Simulation summary

hydroxylated monoclinic HfO2(-111) surface (2.3 terminal OH/nm², 2.3 bridging OH/nm²), I atom (bonded to Hf of the surface; accepting 2 H bonds from O) of reacted SiI4 (split into I3Si (on Hf and O) and I (on Hf)), surface coverage 0.76 nm⁻²
functional: r2SCAN ΔSCF on r2SCAN+rVV10 geometries
remark: not checked against measurements; other products may be lower
I 3d5/2 BE shift (reference: I attached to Si in SiI4 vapor): -2.91 eV
I 3d5/2 binding-energy shift excluding final-state relaxation, relative to I bound to Si in gaseous SiI4: -1.96 eV
electronic relaxation part of the iodine 3d5/2 XPS shift, referenced to I attached to Si in SiI4 vapour: -0.95 eV

clean β-Si3N4(0001) surface, I atom (bonded to Si, and to Si of the surface; one of 2 alike) of intact adsorbed SiH2I2, surface coverage 0.67 nm⁻²
functional: PBEsol ΔSCF on r2SCAN+rVV10 geometries
remark: not checked against measurements; the surface is metastable, as it has a lower form; at best metastable, as a reacted form is lower
I 3d5/2 BE shift (reference: I attached to Si in SiH2I2 vapor): 0.30 eV